Computed values

crystal & symmetry & measured & theory & formation energy from the elements [eV atom⁻¹] \\
\hline
Y$_5$Ge$_6$ & #65 & - & r2SCAN & -0.9 \\
Ca$_2$Ir$_2$Zn$_3$Sn & #8 & - & r2SCAN & -0.4 \\
La$_4$ScMg & #123 & - & r2SCAN & 0.0 \\
ZrRu$_3$Ga$_2$ & #123 & - & r2SCAN & -0.5 \\
Tl$_5$AtF$_8$ & #82 & - & r2SCAN & -1.8 \\
Ga$_2$O$_3$ & #148 & Ga2O3 (C2/m): formation enthalpy -256 kcal/mol & r2SCAN & -2.0 \\
KNiInF6 & P-31c & - & r²SCAN+U & -2.7 \\
La3RuSn & P-1 & - & r2SCAN & -0.6 \\